DFT results

In3GaAs2Sb2 (Amm2) by r2SCAN meta-GGA => lattice parameter along the a axis 4.395 Å, lattice constant b 8.836 Å, c 12.48 Å, crystal density 5.535 g cm⁻³, nearest-neighbor distance averaged over all atoms 2.633 Å, average nearest-neighbor distance around As (CN = 4) 2.642 Å
ZrNbMoN$_3$ (P-3m1), Ti on the Mo site (TiMo), 1 in 8 by r2SCAN meta-GGA => lattice parameter along the a axis 2.998 Å, c 16.68 Å, mean distance between the dopant and its 6 nearest neighbours 2.171 Å, relative change in mean atomic volume -0.317 %
chalcopyrite silver gallium ditelluride, Sn on the Te site (SnTe), 1 in 16 by HSE06 hybrid DFT => lattice parameter along the a axis 6.376 Å, c 12.16 Å, mean distance between the dopant and its 4 nearest neighbours 2.731 Å, relative change in mean atomic volume -0.079 %
BeCd2SeTe2 (I-4m2), Al substituting for Be, 1 in 5 by r2SCAN meta-GGA => lattice parameter along the a axis 4.314 Å, c 18.96 Å, mean distance between the dopant and its 4 nearest neighbours 2.695 Å, relative change in mean atomic volume 2.656 %
Cu₂ZnGeS₂Se₂ (Fmm2, no. 42) by r2SCAN meta-GGA => lattice parameter along the a axis 7.619 Å, lattice constant b 7.724 Å, c 10.92 Å
Ti$_2$Pt$_2$Se$_7$Te (Pm), Ga on the Pt site (GaPt) (next to 5 Se and 1 Te), 1 in 4 by r²SCAN+rVV10 => lattice parameter along the a axis 6.348 Å, lattice constant b 3.670 Å, c 11.60 Å, mean distance between the dopant and its 6 nearest neighbours 2.589 Å, relative change in mean atomic volume -0.280 %
Zr$_5$Sb$_4$ (P6$_3$/mcm) by r2SCAN meta-GGA => lattice parameter along the a axis 8.820 Å, c 5.951 Å
Y4In2O (P21/m), C substituting for O, 1 in 4 by r2SCAN meta-GGA => lattice parameter along the a axis 6.357 Å, lattice constant b 6.881 Å, c 9.122 Å, mean distance between the dopant and its 4 nearest neighbours 2.235 Å, relative change in mean atomic volume 0.770 %
VCr$_2$ (I4/mmm) by DFT (PBEsol) => lattice parameter along the a axis 2.857 Å, c 8.605 Å, crystal density 7.326 g cm⁻³, nearest-neighbor distance averaged over all atoms 2.460 Å, minimum nearest-neighbour distance 2.441 Å
AgCu (R-3m), Cd substituting for Ag (site 3 of 3), 6.67% Cd by r2SCAN meta-GGA => lattice parameter along the a axis 2.780 Å, c 65.74 Å, mean distance between the dopant and its 12 nearest neighbours 2.875 Å, relative change in mean atomic volume 0.633 %
WMo$_5$N$_6$ (R32) by r2SCAN meta-GGA => lattice parameter along the a axis 4.958 Å, c 17.07 Å
SrRu$_2$GeP (I4mm) by r2SCAN meta-GGA => lattice parameter along the a axis 4.167 Å, c 10.63 Å